Calculated properties

1. amorphous InGaZnO4 (cooled at 3 K/ps), Zn atom (bonded to 4 O; 2.54 Å from the defect) at interstitial H (charge -1; as a hydroxyl; nearest metals Ga at 2.5 Å, Zn at 2.5 Å, In at 2.6 Å, In at 2.6 Å and Zn at 3.3 Å): DFT-r2SCAN (remark: such values missed their lab check; a learned potential made the glass; it may ionize in a larger cell; metals trap two of the electrons, and in HSE06 such forms are almost never as stable as charge +1) ⁶⁷Zn NQCC (C_Q) 25.7 MHz, quadrupolar asymmetry 0.03